Computed values

Ca6AgAuSn4 (I4/mmm)
functional: hybrid DFT (HSE06)
calculated band gap: 0.0 eV

Zr3Au (P4/mmm)
functional: LDA+SOC
density of states within about 0.2 eV of the Fermi level: 0.756 states/eV per atom
mean Fermi velocity: 2.788 10⁵ m/s

LiInMn2Sn2 (Imma)
functional: DFT (PBEsol)
remark: doubtful
spin polarisation near the Fermi level: -10.59 %

Sr4BiTe2Br (I4/mmm)
functional: r²SCAN+D4
hole mass (harmonic mean over directions): 0.446 m_e

BaCuGe (P-6m2)
functional: hybrid DFT (HSE06)
remark: doubtful: it includes the strain energy of another functional's geometry
formation energy: -0.4 eV per atom

NaBeP (P-6m2)
functional: PET-OMAD-S (machine-learned potential)
elastic constant C44: 16.85 GPa
Poisson's ratio (Hill average): 0.211
longitudinal speed of sound in a polycrystal: 6.996 km/s
transverse speed of sound in a polycrystal: 4.234 km/s
elastic Debye temperature: 540.2 K

YFe2Ga2C (P4/mmm)
functional: DFT (LDA)
elastic constant C33: 279.5 GPa
elastic constant C44: 109.8 GPa
Poisson's ratio (Hill average): 0.232
longitudinal speed of sound in a polycrystal: 6.775 km/s
transverse speed of sound in a polycrystal: 4.002 km/s
elastic Debye temperature: 562.7 K

Zn3S2Te (P63mc)
functional: Stillinger-Weber (force field)
bulk modulus: 106 GPa

Ba2IrO4 (I4/mmm), [100], [001] shear strain component = +1.2%
functional: WC
density of states within about 0.2 eV of the Fermi level: 0.537 states/eV per atom

Y3Sc2InN6 (C2/m), +2.4% uniaxial strain parallel to [010]
functional: DFT (LDA)
calculated band gap: 0.5 eV

RhNi2Mg3 (P4/mmm)
functional: optB88-vdW
formation energy: -0.3 eV per atom

Cd2Zn5O7 (R3m)
functional: PET-MAD-S 1.6 (machine-learned potential)
volume: 13 Å³ per atom

TiRuCN (I-4m2)
functional: DFT (r2SCAN)
formation energy: -0.4 eV per atom

zincblende beryllium selenide (F-43m)
functional: AFQMC
bulk modulus: 82 GPa
experimental value: bulk modulus 92.2 GPa

Cs2PdClBr3 (Amm2)
functional: BLYP
volume: 45 Å³ per atom

Al3PAsSb (C2221), pressure: 3 GPa
functional: DFT (r2SCAN)
lattice constant a: 5.712 Å
lattice constant b: 17.02 Å
lattice constant c: 5.701 Å
density: 3.698 g/cm³
mean distance to the nearest neighbour: 2.414 Å
shortest distance from As to its first shell of neighbours: 2.442 Å